Computed values

Task: estimate the RPBE result for O at the Σ7 (321)[-111] symmetric tilt grain boundary in fcc Cu (one solute atom per 0.96 nm²) (remark: the same calculation in r2SCAN missed its lab check).
Answer: E_seg at the most stable segregation site, relative to an interstitial site in bulk Cu (negative if bound) -0.78 eV